Q: What does r2SCAN+rVV10 give for a film of Cr(110) on HfO2(001) (baddeleyite type) (remark: this method failed a lab check: a work of adhesion's change between two substrates)?
A: The separation work is 2.17 J m-2, the work of adhesion (capped at twice the metal surface energy) is 2.17 J m-2 and the equilibrium wetting angle θeq is 108 degrees.

Q: What does r2SCAN+rVV10 give for LiI(100)/Li3N(10-10)?
A: The ideal work of separation (W_sep) is 0.221 J m-2, the minimum interfacial distance is 2.92 Å and the interfacial dipole is -0.142 eV.

Task: estimate the r2SCAN result for Pt3In2 (P6_3/mmc).
Answer: formation energy from the elements -0.58 eV/atom

Task: estimate the r2SCAN+rVV10 result for P41212 TeO2(101) on R-3m SrNiF6(11-20).
Answer: ideal work of separation (W_sep) 0.329 J m-2, minimum interfacial distance 2.39 Å and interfacial dipole -1.12 eV

Q: What does r2SCAN+rVV10 give for Ag(110)/ZnGa2O4(110), lattice match 2?
A: The minimum interfacial distance is 2.25 Å and the interfacial dipole is -0.750 eV.

Q: What does r2SCAN+rVV10 with HSE06 band edges give for GeSe(100) on top of cubic HfO2(110)?
A: The band offset VBM(GeSe) − VBM(HfO2) is 2.67 eV and the band offset CBM(GeSe) − CBM(HfO2) is -1.43 eV.

Task: estimate the r2SCAN+rVV10 result for monolayer PtTe2 on NiSi2(110).
Answer: work of adhesion W_adh for rigid separation 0.630 J m-2, monolayer–substrate separation 2.58 Å, work function Φ of the contact 4.76 eV and E_vac(with sheet) − E_vac(without sheet) -0.184 eV

Task: estimate the r2SCAN+rVV10 result for KF(100)/BaCO3(101).
Answer: ideal work of separation (W_sep) 0.466 J m-2, minimum interfacial distance 2.59 Å and interfacial dipole -0.335 eV

Q: What does r2SCAN+rVV10 give for Ba5As3Br (P63/mcm)?
A: The bulk modulus K is 34 GPa.

Q: What does r2SCAN+rVV10 give for P-3m1 PdTe2(0001) on P4mm PbTiO3(100)?
A: The minimum interfacial distance is 3.08 Å and the interfacial dipole is 0.0113 eV.

Q: What does HSE06 with spin–orbit coupling give for the AlGaN (Al fraction 0.125)/AlGaN (Al fraction 0.8125) heterojunction on a (0001) GaN substrate?
A: The band offset CBM(Al0.8125Ga0.1875N) − CBM(Al0.125Ga0.875N) is 0.867 eV, the calculated band gap of Al0.125Ga0.875N is 3.47 eV and the calculated band gap of Al0.8125Ga0.1875N is 4.67 eV.

Q: What does r2SCAN+rVV10 with HSE06 band edges give for I41/amd Mg2NF(101) on P63/m Si3N4(10-10)?
A: The band offset VBM(Mg2NF) − VBM(Si3N4) is 1.18 eV and the band offset CBM(Mg2NF) − CBM(Si3N4) is -0.936 eV.